Calculated properties

Within PBE0-D3(BJ) on r2SCAN+rVV10 geometries, one N2 molecule in amorphous-phase TiSi₂O₆ (most favorable site in one cell, center to nearest glass atom 3.01 Å before insertion, shortest contact after insertion 2.95 Å for N–O) (remark: not checked against measurements; a learned potential made the glass) is found to have an energy of solution from the gas phase (negative if energetically favourable) of -0.28 eV.

Palladium substituting for cadmium in cubic cadmium telluride (spin-polarized, total moment 3 μB at charge state +1 and 2 μB at charge state 0) was studied in DD-r2SCAN (remark: such barriers missed their lab check, and real ones can be far lower), where its Marcus barrier height for electron trapping at the defect with charge +1 equals 2.00 eV and its Marcus barrier for hole capture in charge state 0 equals 0.00 eV.

N at the O site near the SiO₂-on-Al₀.₂₅Ga₀.₇₅N polar-face interfaces (2.1 Å into a-SiO₂ from interface 2, N-face Al₀.₂₅Ga₀.₇₅N(0001̄)/a-SiO₂, site bonded to 1 Ga and 1 Si) was studied in HSE06 (remark: one site in one model; shallow levels aren't counted), where its q(E_F = E_VBM), Al₀.₂₅Ga₀.₇₅N equals 2 e and its favored charge state under n-type-limit conditions, E_F = E_C of Al₀.₂₅Ga₀.₇₅N equals -1 e.

The reaction N-SiH2(NEt2)* + NH2 → N-SiH2(NEtCHMe)* + NH3 (hydrogen abstraction by a radical; following N-H* + SiH2(NEt2)2 → N-SiH2(NEt2)* + HNEt2; the grafted Si is bonded to one NH of the surface) on β-Si₃N₄(0001) terminated with 6.0 NH₂ and 6.0 NH groups per nm² (slab area 1.50 nm² per cell) was studied in r2SCAN+rVV10 (remark: not checked against measurements), where its activation energy E_a measured from the adsorbed state equals 0.01 eV, its E_TS relative to the separated reactants equals -0.11 eV, its backward activation energy from the adsorbed product complex equals 0.85 eV and its effective barrier with desorption included (largest climb from any state to a later one along the reaction path) equals 0.16 eV.

Within transition-state theory on PBEsol with r2SCAN+rVV10's prefactor, a single Ru adatom at a close-packed step of Ag(100) (remark: the same calculation in r2SCAN+rVV10 missed its lab check on barriers; the adatom is metastable, as it's lower once it enters or rearranges the surface; the prefactor is assumed, and may be tenfold off) is found to have a k_ex,down per path (T = 25 °C) of 4.4e+07 s⁻¹, a k_ex,down per path (T = 100 °C) of 4.3e+08 s⁻¹, a k_ex,down per path (T = 250 °C) of 5.8e+09 s⁻¹ and a k_ex,down per path (T = 400 °C) of 2.4e+10 s⁻¹.

the reaction MoOBr* → MoBr* + O* on Si-terminated Mo₃Si(110) precovered with 8.9 O per nm² (cell cross-section 1.35 nm^2) was studied in optB88-vdW//rev-vdW-DF2 (remark: this method puts whole depositions too far uphill; the surface itself rearranges; the layer rearranges into a lower form than its reference; the layer has a lower arrangement that the search missed), where its reaction energy at infinite separation of the adsorbed species equals -0.26 eV.

A C atom (bonded to 2 H and 2 C; one of 2 alike) of intact adsorbed Ru(EtCp)2 on bare Cu2O(111) (coverage 0.81 per nm²) was studied in HSE06 ΔSCF on r2SCAN+rVV10 geometries (remark: not checked against measurements; another termination may be more stable; the surface is metastable, as it has a lower form), where its core-level C 1s binding-energy shift (relative to C bonded to 2 H and 2 C in gaseous Ru(EtCp)2) equals -0.09 eV.

Within RPBE on rescaled rev-vdW-DF2 geometries, Rh in place of one Ir atom 4.4 Å below the Al/Ir-terminated IrAl(110) surface (remark: the same calculation in rev-vdW-DF2 missed its lab check on pure metals) is found to have an E_f(Rh_Ir) with respect to solid Rh and Ir of -0.25 eV.

Within r2SCAN with half a core hole, an O atom (neighbours Ga at 1.81 Å (which has 4 O), Zn at 1.93 Å (4 O), Zn at 1.93 Å (4 O)) in low-density a-InGaZnO₄ (ρ = 5.53 g/cm³) (undefected host, quenched structure no. 8, broadening width 1 eV, energies corrected to reproduce the experimental peak in ZnO) (remark: such values missed their lab check; a learned potential made the glass) is found to have an O K-edge absorption threshold (taken at a cross-section of 0.25 Mb) of 532.26 eV, a normalized first moment of the O K-edge XAS spectrum over 528–548 eV of 538.89 eV and an energy of the absorption maximum in the single-peaked O K-edge spectrum of 537.4 eV.

Zr on Cd's site in Mg3CdTe4 (P-43m) (an ordered alloy) was studied in HSE06, where its zero-phonon line for electron capture in charge state +2 equals 1.76 eV, its relaxation energy E_rel (electron capture, initial charge +2) equals 0.30 eV, its average phonon energy ⟨ħω⟩ for electron trapping at a defect of charge +2 equals 25 meV, its Huang–Rhys factor (lower bound) for electron capture in the +2 charge state equals 12.1, its configuration-coordinate crossing-point barrier for electron capture by the +2 charge state equals 1.75 eV and its free-to-bound emission peak (radiative electron capture, initial q = +2) equals 1.46 eV.

Within r2SCAN, polar orthorhombic ZrO₂ (S.G. 29, Pca21), 3.12% O site vacancies, uncompensated ((001) film strained 0% biaxially, Zr₃₂O₆₂ model cell, uniform switching in which each polar layer turns spacer and each spacer turns polar) (remark: the same calculation in r2SCAN+rVV10 missed its lab check; real films switch at far lower fields) is found to have an intrinsic E_c from the steepest slope of the path (forward) of 10.7 MV/cm and an intrinsic E_c from the steepest slope of the path (backward) of 7.2 MV/cm.

An O atom (of a hydroxyl; neighbours Ga at 1.93 Å (which has 5 O), Ga at 2.11 Å (6 O), In at 2.62 Å (6 O); H at 0.982 Å; 0.98 Å from the defect) at interstitial H (charge +1; as a hydroxyl; nearest metals Ga at 2.4 Å, In at 2.6 Å, Ga at 2.6 Å, In at 2.9 Å and In at 2.9 Å) in amorphous In-Ga-Zn oxide (In:Ga:Zn = 3:1:1) was studied in r2SCAN with half a core hole (remark: such values missed their lab check; a learned potential made the glass), where its O K-edge XAS onset shift vs. the same atom in the defect-free structure equals 1.91 eV and its O K-edge absorption centroid shift relative to the same atom without the defect equals 1.09 eV.

Within r2SCAN on HSE06 geometries, Al on Hf's site next to La on Zr's site in HfZrO4 (Pc) (polar orthorhombic phase, Hf and Zr in alternate (001) planes, charge -1, spin 1/2, about C1 symmetry) (remark: this charge is never the stable one) is found to have a spin population summed over all Al atoms of -0.01 electrons, a spin population summed over all Hf atoms of 0.00 electrons, a spin population summed over all La atoms of 0.01 electrons, a spin population summed over all O atoms of 1.02 electrons and a spin population summed over all Zr atoms of -0.02 electrons.

An In atom (bonded to 4 O; to 5 O without the defect; 3.75 Å from the defect) at an O vacancy (charge +2; the missing O was bonded to 1 In and 2 Ga; nearest metals In at 1.9 Å, Ga at 2.5 Å, Ga at 2.6 Å, Ga at 3.0 Å and Ga at 3.3 Å) in amorphous indium gallium zinc oxide with an atomic ratio of In:Ga:Zn = 2:3:1 was studied in HSE06 on r2SCAN geometries (remark: such values missed their lab check, which had only other elements; a learned potential made the glass), where its ¹¹⁵In quadrupole coupling C_Q (eQV_zz/h) equals -269 MHz.

The complex formed by antisite silicon on the carbon sublattice and magnesium substituting for silicon in 4H-silicon carbide (#186) (4H polytype, charge +3, spin 1/2, on the quasi-cubic site of C and the quasi-cubic site of Si, about Cs symmetry, nucleus: Mg with 3 C at 2.15 to 2.52 Å and 3 Si at 2.37 to 2.39 Å, part of the defect, 2.37 Å from the atom with the most spin) was studied in r2SCAN on HSE06 geometries (remark: the isotropic part lacks core polarization), where its ²⁵Mg isotropic hyperfine coupling constant equals -7.06 MHz and its ²⁵Mg axial hyperfine parameter b (A∥ = a + 2b) equals -4.36 MHz.

In migration by the vacancy mechanism in Ta2AlC (P63/mmc) (on Al's site, paired with a vacancy of Al) was studied in RPBE on r2SCAN geometries (remark: not checked against measurements), where its solute–vacancy binding energy (positive = attractive) equals 0.12 eV.

Within harmonic transition-state theory on rev-vdW-DF2, splitting of Hf(NH)Cl* into HfCl* + NH* on the mixed hafnium/nitrogen-terminated HfN(100) surface (remark: this method missed its lab check on barriers) is found to have a log10 of the forward rate constant in s⁻¹ at 200 °C of -14.9, a log10 of the forward rate constant in s⁻¹ at 300 °C of -10.2, a log10 of the forward rate constant in s⁻¹ at 400 °C of -6.8 and a lg(k_rev/s⁻¹) at 300 °C, site-normalised, unit coverages of 10.7.

An O atom (neighbours Zn at 1.95 Å (which has 4 O), Zn at 2.12 Å (4 O), In at 2.19 Å (5 O), In at 2.35 Å (6 O); 2.2 Å from the defect) at an O vacancy (charge +2; the missing O was bonded to 1 In and 4 Zn; nearest metals Zn at 2.0 Å, Zn at 2.1 Å, Zn at 2.3 Å, In at 2.4 Å and Zn at 3.0 Å) in amorphous In-Zn oxide (In:Zn = 1:3) was studied in LAK ΔSCF on r2SCAN geometries (remark: not checked against measurements; a learned potential made the glass; includes a lasting rearrangement of the glass; without the cell's charged background, about 0.2 eV higher per unit of positive charge), where its O 1s BE shift vs. mean O BE of the defect-free film equals 0.10 eV.

Within harmonic transition-state theory on r2SCAN+rVV10//rev-vdW-DF2, the step TaBr₅* + H* → TaBr₄* + HBr* on Al-terminated Al₃Ta(110) at a pre-existing H coverage of 17.2 per nm² (cell cross-section 1.4 nm^2) (remark: the same calculation in rev-vdW-DF2 missed its lab check on clean surfaces' barriers; the surface itself rearranges; the layer rearranges into a higher form than its reference, and a lower one may exist; it may split as it lands; the barrier may be too high, as the path starts above the reactants' lowest state; close to its periodic image, so may depend on the cell's size; the search may have missed a lower arrangement of the layer; may include a further rebuilding of the surface; the path's real top is probably higher; only an estimate, as no saddle converged; may be too fast, as any rise to the separated fragments isn't counted) is found to have a log10 of the forward rate constant in s⁻¹ at 200 °C, per site at unit coverages of -24.1, a log10 of the forward rate constant in s⁻¹ at 300 °C, per site at unit coverages of -17.5 and a log10 of the forward rate constant in s⁻¹ at 400 °C, per site at unit coverages of -12.9.

Within HSE06, nitrogen substituting for oxygen in monoclinic zirconium oxide (O site surrounded by 3 Zr atoms averaging 2.09 Å away, m_tot(q = 0) = 1 μB, m_tot(q = -1) = 0 μB, q = -1 not in its ground-state configuration) (remark: one charge is never the lowest (negative U); the host also self-traps holes; such values missed their lab check) is found to have a FWHM at 0 K of the luminescence from hole capture by a centre of charge -1 of 0.56 eV.

the Ta_W defect in freestanding single-layer 2H-WS₂ at −2% biaxial strain was studied in dielectric-dependent range-separated hybrid r2SCAN, where its equilibrium charge state at midgap equals -1 e, its q_max (stable charge states) equals 0.00 e and its lowest accessible stable charge state q equals -1 e.

the reaction SiH4* → SiH3* + H* on Si-terminated CoSi2(111) precovered with 2.7 Me-amd per nm² (1.49 nm² cell, Me-amd: N,N'-dimethylacetamidinate) was studied in RPBE//rev-vdW-DF2 (remark: not checked against measurements; the layer rearranges into a lower form than its reference; the layer has a lower arrangement that the search missed), where its reaction energy at infinite separation of the adsorbed species equals -0.92 eV.

Within DD-PBE0 on HSE06 geometries, iridium at an interstitial site in zinc-blende gallium(III) arsenide (#216) (charge +2, spin 1/2, about Cs symmetry, nucleus: Ir with 4 As at 2.42 to 2.46 Å and 1 Ga at 2.43 Å, part of the defect and with the most spin) is found to have a ∫(ρ↑ − ρ↓) dV over the atom's Voronoi cell of 0.419 electrons.

the reaction Ru(C6H6)(chd)* → Ru(cyclo[CH2CHCHCHCHCH])(C6H6)* + H* on Al-terminated RuAl(100) precovered with 14.9 Al per nm² (1.61 nm² cell, chd: 1,3-cyclohexadiene) was studied in harmonic transition-state theory on RPBE//rev-vdW-DF2 (remark: the barrier may be too high, as the path starts above the reactants' lowest state; the layer is metastable; the barrier may be too low, as DFT didn't follow the whole path; may be too fast, as any rise to the separated fragments isn't counted), where its log10 of the reaction probability per incident gas molecule at 300 °C equals -14.9.

Within LDA, a 5-layer stack of InSe in AbbA BccB AbbA CaaC AbbA stacking (atomic planes listed from the bottom, A/B/C for anions and a/b/c for cations) (remark: not checked against measurements) is found to have a ΔV (electrostatic potential averaged over atomic sites, layer 2 − layer 1, counted from the bottom) of 2.8 mV, a ΔV (electrostatic potential averaged over atomic sites, layer 3 − layer 2, counted from the bottom) of 18.5 mV, a ΔV (electrostatic potential averaged over atomic sites, layer 4 − layer 3, counted from the bottom) of 13.4 mV and a ΔV (electrostatic potential averaged over atomic sites, layer 5 − layer 4, counted from the bottom) of -38.6 mV.

Within HSE06 on r2SCAN geometries, an excess Rh atom in non-crystalline Hf₂Si₂O₅N₂ (total charge 0, sample mean over the set of cells) (remark: not checked against measurements; a learned potential made the glass) is found to have an activation barrier for moving 10 Å from the ground-state site of 1.91 eV.

A Zn atom (bonded to 4 W of the surface) of the adsorbed product of the step ZnEt* → Zn* + Et* (earlier: ZnEt2 dissociates at its bond to Et) on pristine tungsten (110) substrate (adsorbed at a surface density of 0.88 × 10¹⁴ per cm²) was studied in r2SCAN on r2SCAN+rVV10 geometries (remark: the product may have lower forms), where its ground-state Bader charge of Zn equals -0.14 e, its final-state Bader charge of Zn, including the core-hole charge equals -0.07 e and its change in adsorbate Bader electron population from the ground state to the core-hole state (overestimates electron transfer) equals 0.92.

Within PBEsol on HSE06 geometries, the complex formed by a nitrogen monovacancy and magnesium substituting for aluminum in wurtzite aluminum nitride (#186) (charge -1, spin 1/2, about Cs symmetry, nucleus: N with 4 Al at 1.88 to 1.90 Å, 1.9 Å from the atom with the most spin, mean of 2 alike) is found to have a ¹⁴N isotropic hyperfine coupling constant of 13.0 MHz, a dipolar hyperfine coupling T of ¹⁴N (A∥ = A_iso + 2T) of 1.07 MHz, a ¹⁴N nuclear quadrupole coupling constant of 0.15 MHz and a ∫(ρ↑ − ρ↓) dV over the atom's Voronoi cell of 0.026 electrons.

Within r2SCAN+rVV10, non-polar orthorhombic (Pbcn) HfO2 with Y on 3.12% of the cation sites and P on 3.12% of the cation sites (stress-free, one quasi-random Hf30YPO64 cell) (remark: not checked against measurements) is found to have a smallest pseudocubic lattice constant of 4.915 Å, an intermediate pseudocubic lattice constant of 5.168 Å and a largest of the three pseudocubic cell lengths of 5.710 Å.

An O atom (in C8H19HfO3; bonded to C and Hf, and to Hf of the surface) of the adsorbed product of the step O-Hf(OtBu)3* + H2O → O-Hf(OH)(OtBu)2* + tBuOH (earlier: Hf(OtBu)4 binds at O-H and loses OtBu as tBuOH) on surface-hydroxylated m-HfO₂(1̄11) (2.3 OH_t and 2.3 OH_br per nm²) (adsorbed at a surface density of 0.76 × 10¹⁴ per cm²) was studied in r2SCAN+rVV10 (remark: the product may have lower forms), where its d(O–C) equals 1.47 Å, its d(O–Hf) equals 2.07 Å, its bond length between adsorbate O and surface Hf equals 2.26 Å and its z coordinate relative to the highest non-hydrogen atom of the slab without adsorbate equals 0.6 Å.

Within binary-encounter-Bethe (BEB) theory on G0W0 levels//ωB97X-D3(BJ), gaseous AlMe(NHMe) (name: methyl(methylamido)aluminium) (remark: not checked against measurements) is found to have an E(σ_max) for electron-impact ionization of 66 eV.

Within ωB97M-V on a saddle from the learned potential OrbMol-v2, the gas-phase reaction of Rh(CH₂CHCH₂)(CO)₂ with Cl₂ giving the oxidative-addition product Rh(CH₂CHCH₂)Cl₂(CO)₂ (remark: not checked against measurements; DFT didn't confirm this saddle) is found to have a saddle-point electronic energy on the singlet PES relative to the reactant asymptote of 64.3 kJ mol⁻¹.